Calculated properties

According to HISS, V_Si near the interface of SiO2 on strain-relaxed Si0.25Ge0.75(001) (site with 2 O and 2 Si neighbors in amorphous SiO2, 0.2 Å away from interface 1) (remark: one site in one model; shallow levels aren't counted; the defect moves or rebonds away from this site; includes a wider rearrangement of the stack) has an equilibrium trap charge state with the Fermi level at Ev of Si0.25Ge0.75 of 0.00 e and a thermodynamically stable charge state at EF = E_CBM in Si0.25Ge0.75 of -2 e.